DFT results

Calculations on the reaction BuPO3H2 → C4H10O3P* + H* (by C-H scission; BuPO3H2 = butylphosphonic acid) on bare Cu(111) surface (10 Pa gas pressure, 1.48 nm² cell) with transition-state theory on rev-vdW-DF2//r2SCAN+rVV10 (remark: this method missed its lab check on sticking probabilities; with estimated vibrations) yield a log10(k/s⁻¹) from the adsorbed state at 250 °C of -0.9.

Calculations on P63mc GaN containing 2.7×10²¹ cm⁻³ of Si_Ga substitutional defects (6.25% of Ga sites) (neutral dopants on a regular lattice, r2SCAN cell of the dopant-free crystal, SOC off) with LAK on r2SCAN geometries (remark: the same calculation in HSE06 missed its lab check; the Fermi level is uncertain) yield a Fermi energy E$_{F}$ above the valence-band maximum (VBM) of 4.401 eV and an absorption-edge blueshift of 2.017 eV.

With HSE06 hybrid DFT, we obtain for $\mathrm{Ir_{Ga}}$ in InGaZnO$_{4}$ (P2/m) (ordered cation arrangement, net magnetization 1 μB (q = +3), 0 μB (q = +2)) (remark: such barriers missed their lab check, and real ones can be far lower) a classical e⁻ capture barrier (CCD curve crossing, q$_{initial}$ = +3) of 1.20 eV, a Marcus barrier for electron capture in charge state +3 of 1.48 eV, a classical hole capture barrier at charge +2 from the configuration coordinate diagram of 0.16 eV and a Marcus hole-capture barrier, q = +2 of 0.16 eV.

With r2SCAN-D4/SMD//B3LYP-D4 with no outer waters, we obtain for the aqueous conversion of [VO(H2O2)(O2)2]⁻ (roughly pentagonal pyramidal, singlet, ligand bound by 4 O and 1 OH, protonated at O and coordinated O) to [VO(HO2)2(O2)]⁻ (square pyramidal, singlet, ligand bound by 4 O, protonated at O ×2) (balanced by liquid water; ligand, in any protonation state: peroxide) (remark: not checked against measurements) a standard Gibbs free energy change at 25 °C of -5.4 kJ/mol.

With r2SCAN meta-GGA, we obtain for an O atom (bonded to 4 In; 3.59 Å from the defect) at an O vacancy holding one H (charge -1; as H on metal; the missing O was bonded to 3 In; nearest metals In at 1.4 Å, In at 1.9 Å, In at 2.3 Å, In at 3.1 Å and In at 3.8 Å) in a-In$_{2}$O$_{3}$ (remark: not checked against measurements; a learned potential made the glass; metals trap two of the electrons, and in HSE06 such forms are almost never as stable as charge +1; without the cell's charged background, about 0.2 eV higher per unit of positive charge; with the core hole its sign may differ) an initial-state ΔBE(O 1s) vs. the O mean in the defect-free film of -0.16 eV and an O 1s binding energy shift without final-state effects, relative to the same atom in the absence of the defect of -0.08 eV.

Calculations on the encounter complex for gas-phase conversion of AlH(CH$_{3}$)$_{2}$ and Zn(C$_{2}$H$_{5}$)$_{2}$ into AlH(C$_{2}$H$_{5}$)(CH$_{3}$) and Zn(C$_{2}$H$_{5}$)(CH$_{3}$) by ligand exchange (calculated as a singlet) with ωB97X-D3(BJ) yield a scissile Al–C bond distance of 1.96 Å, an aluminum-carbon bond order from Mayer analysis for the bond that the reaction breaks of 1.11, a scissile Zn–C bond distance of 2.26 Å, a zinc-carbon bond order from Mayer analysis for the bond that the reaction breaks of 0.38, an Al–C distance (bond formed in the reaction) of 2.09 Å and an Al-C Mayer bond order (bond formed by the reaction) of 0.67.

With DLPNO-CCSD(T)/CBS//B3LYP-D4 plus ωB97M-V/SMD solvation, we obtain for Si-O bond breaking by HF(aq) plus H$_{3}$O⁺(aq) in SiO$_{2}$ modeled as a Si(OH)$_{3}$-OSi(OH)$_{3}$ cluster (1 M pre-complexed etchant, +3 explicit H2O, associative route) (remark: this method missed its lab check; the change with temperature is unreliable) a log10 of the pseudo-first-order Eyring rate constant per bond in s⁻¹ at 80 °C and 1 mol/L preassociated etchant of 1.2.

With CCSD(T)//PBE0-D3(BJ), we obtain for the gas-phase reaction Hf(NMe2)3(O2CH) → HfH(NMe2)3 + CO2 (remark: not checked against measurements) a molar enthalpy of reaction, Δ_rH_m, at 298 K of 185.5 kJ/mol.

Calculations on the aqueous cleavage of the Si-N bond of Si(NHSiH3)2(NH2)-NHSiH3 (a cluster model of silicon nitride) by OH⁻ (3 further explicit waters, etchant at 1 mol/L, associative path) with ωB97M-V/SMD//B3LYP-D4 (remark: this method missed its lab check) yield a free energy of the pre-reaction complex with respect to the isolated reactants at 25 °C of 30.8 kJ/mol, a ΔG$_{TS1}$ relative to the sum of the isolated reactants (Si–O bond making, T = 25 °C) of 53.8 kJ/mol, a relative free energy ΔG of the adduct IM1 at 25 °C (separated reactants taken as zero) of 29.2 kJ/mol, a G(TS2) − G(separated reactants) for H transfer at 25 °C of 55.1 kJ/mol, a ΔG of the second intermediate vs. separated reactants (adduct, 25 °C) of 49.3 kJ/mol and a ΔG of the product complex vs. separated reactants (25 °C) of -27.3 kJ/mol.

With DFT (PBEsol), we obtain for the Σ9 (111)/(-1-15)[1-10] asymmetric tilt grain boundary in diamond-cubic C (remark: not checked against measurements; the boundary was relaxed in a higher electronic state) a GBE (grain boundary energy) of 3.354 J/m².

Calculations on Al(CH3CH(CH2)CH3)3 adsorbed on Al-terminated θ-CuAl2(001) precovered with 15.9 Al per nm² (1.83 nm² cell) with r2SCAN+rVV10//rev-vdW-DF2 (remark: the same calculation in rev-vdW-DF2 missed its lab check on clean surfaces; the surface itself rearranges; a bond is so stretched that an adsorbate may be little more than its pieces; an adsorbed state may be short-lived) yield an adsorption energy E$_{ads}$ (negative = bound) of -1.45 eV.

With r2SCAN meta-GGA, we obtain for Be substituting for Zn at the (111) coherent twin boundary in ZnTe (F$\bar{4}$3m) (rotation twin, q = 0) (remark: not checked against measurements) a segregation energy at the site closest to the fault plane (negative = bound) of 0.015 eV, an E$_{seg}$ at the most stable site near the fault, negative for binding of 0.000 eV and a Δγ per 1% of sites (dilute random solution estimate) of 0.0 mJ/m².

With RPBE//r2SCAN+rVV10, we obtain for the etch step HF(g) → F (on 1 Ga) + H (on 1 As) (HF splitting its H-F bond, starting over Ga and As) on bare (110) surface of GaAs (1.35 nm² surface cell) (remark: not checked against measurements) an E$_{a}$ (from the adsorbed state) of 0.36 eV, a TS energy relative to isolated reactants of 0.14 eV and an energy barrier for the reverse reaction of 0.45 eV.

With RPBE//PBE0-D3(BJ), we obtain for the gas-phase reaction Si(CH3)3(N(C(CH3)(NCH3))(CH3)) → Si(CH2)(CH3)(N(C(CH3)(NCH3))(CH3)) + CH4 (remark: the same calculation in ωB97M-V missed its lab check on main-group barriers) an Eyring activation enthalpy at 298 K (single step) of 292.0 kJ/mol.

With DFT (PBEsol), we obtain for the Ag_Ni substitutional defect at the (110) twin boundary in MnP-type NiSi (solute coverage of one atom per 0.68 nm²) (remark: not checked against measurements; the fracture surfaces are metastable) an effect of solute on work of separation, per solute atom, Rice-Wang (positive = cohesion-enhancing, negative = embrittling), ground-state solute site on either fracture surface of -1.46 eV.

Calculations on the reaction SiFCH3* → CH3* + SiF* on Si-terminated C54-TiSi2(111) with harmonic transition-state theory on RPBE//rev-vdW-DF2 (remark: the surface itself rearranges) yield a decadic logarithm of the forward rate coefficient in s⁻¹ at 200 °C of -2.2, a decadic logarithm of the forward rate coefficient in s⁻¹ at 300 °C of 0.3, a decadic logarithm of the forward rate coefficient in s⁻¹ at 400 °C of 2.1 and a log10 of the backward rate constant in site⁻¹ s⁻¹ at 300 °C and unit coverages of 6.3.